| Compound | Space group | Case | Functional | Remark | Result |
|---|---|---|---|---|---|
| Al3Sc | Pm-3m | Mn solute atom at an Al lattice site, coherent TB on (111), | DFT-r2SCAN | - | magnetic moment of Mn (on the site nearest the fault plane) 3.63 μB; magnetic moment of Mn (far from the fault) 3.66 μB |
| NiAl | Pm-3m | manganese diffusing by the vacancy mechanism, on Ni's site, paired with a vacancy of Ni | optB86b-vdW on r2SCAN geometries | - | magnetic moment of Mn (in the lowest state) 1.87 μB |
| Cu | Fm-3m | Mn solute atom at the (111) surface, unreconstructed, with the B step (close-packed, with a triangular microfacet), on the vicinal (332) surface with terraces 11.7 Å wide, one Mn per 7.6 Å of step, with Mn in place of a top-layer Cu atom in the terrace's middle | r2SCAN+rVV10 on rescaled PBEsol geometries | - | magnetic moment of Mn 4.1 μB |
| CdTe | F-43m | Mn on Cd's site at the coherent twin boundary on (111), a rotation twin, charge 0 | DFT-r2SCAN | - | magnetic moment of Mn (on the site nearest the fault plane) 4.56 μB; magnetic moment of Mn (far from the fault) 4.56 μB |
| TiC | Fm-3m | Mn on C's site | PBEsol on r2SCAN geometries | - | magnetic moment of Mn 1.08 μB |
| GaP | F-43m | Mn on Ga's site at the intrinsic stacking fault on (111), charge -1 | r2SCAN (VASP) | - | magnetic moment of Mn (on the site nearest the fault plane) 4.15 μB; magnetic moment of Mn (far from the fault) 4.14 μB |
| RuAl | Pm-3m | substitutional Mn on the Al sublattice at an anti-phase boundary on (112), with a shift of 1/2[11-1], after sliding sideways from the ideal structure | DFT-r2SCAN | - | magnetic moment of Mn (on the site nearest the fault plane) 3.16 μB; magnetic moment of Mn (far from the fault) 2.96 μB |
| Ti2N | P42/mnm | manganese on the nitrogen site (Mn_N) | DFT-r2SCAN | - | magnetic moment of Mn 0.0 μB; relaxation volume 13.5 Å³; shortest Mn-Ti distance 2.18 Å |
| Ru | P63/mmc | Ru-site Mn at the energy barrier top for 1/3[1-100] shear on (0001) | DFT-r2SCAN | this method probably overstates the magnetism | magnetic moment of Mn (on the site nearest the fault plane) 3.41 μB; magnetic moment of Mn (far from the fault) 3.09 μB |